DFT results

compound; system; method; remark; result
α-quartz SiO₂(101̄0) with 7.6 vicinal ≡Si-OH per nm²; "C atom (in C2H6Al; bonded to 3 H and Al; one of 2 alike) of the adsorbed product of the step O-H* + AlMe3 → O-AlMe2* + CH4, areal coverage of 0.76 per square nanometer"; r2SCAN ΔSCF on r2SCAN+rVV10 geometries; "its lab check passed, but had no case like this; the product may have lower forms"; C 1s binding energy (referenced to the vacuum level of the adsorbate-free surface, calibrated to one measured line) 288.57 eV
bare Si(100), with buckled dimers (p(2×2)); C atom (bonded to N and 3 C) of intact adsorbed Ta(NtBu)(NEt2)3, coverage 0.42 per nm²; PBEsol ΔSCF on r2SCAN+rVV10 geometries; "its lab check passed, but had no case like this; at best metastable, as a reacted form is lower"; C 1s binding energy (referenced to the vacuum level of the adsorbate-free surface, calibrated to one measured line) 291.33 eV
surface-hydroxylated (0001) α-Al₂O₃ (areal density of bridging OH = 15.3 nm⁻²); "C atom (in a molecule with no bond to the surface; bonded to H and 2 C; one of 5 alike) of intact adsorbed benzaldehyde, areal coverage of 0.73 per square nanometer"; HSE06 ΔSCF on r2SCAN+rVV10 geometries; "its lab check passed, but had no case like this; less sure, as electrons probably drifted into a level that the hole pulls down"; C 1s binding energy (referenced to the vacuum level of the adsorbate-free surface, calibrated to one measured line) 289.71 eV
OH-terminated m-HfO₂(001) (7.6 bridging OH nm⁻²); "C atom (bonded to 3 H and N; one of 8 alike) of intact adsorbed Hf(NMe2)4, areal coverage of 0.95 per square nanometer"; HSE06 ΔSCF on r2SCAN+rVV10 geometries; "its lab check passed, but had no case like this; at best metastable, as a reacted form is lower"; C 1s binding energy (referenced to the vacuum level of the adsorbate-free surface, calibrated to one measured line) 290.41 eV
Ru(0001) slab with H adatoms in threefold fcc sites at full monolayer coverage; "C atom (in C12H31MoN4, which has no bond to the surface; bonded to 3 H and C; one of 6 alike) of reacted Mo(NtBu)2(NMe2)2 (turned into C12H31MoN4 (with H from the slab, with no bond to the surface)), areal coverage of 0.63 per square nanometer"; PBEsol ΔSCF on r2SCAN+rVV10 geometries; "its lab check passed, but had no case like this; other products may be lower; the hole is probably overscreened in this small cell; a charge-transfer final state, so the main line may lie higher"; EB(C 1s) (EF = 0, calibrated to one experimental line) 285.84 eV
uncovered (111) face of copper; C atom (bonded to H, C and Co, and to 3 Cu of the surface) of intact adsorbed dicobalt hexacarbonyl tert-butylacetylene, areal coverage of 0.67 per square nanometer; PBEsol ΔSCF on r2SCAN+rVV10 geometries; "its lab check passed, but had no case like this; partly dissociated, with a bond stretched by over 18%"; EB(C 1s) (EF = 0, calibrated to one experimental line) 283.62 eV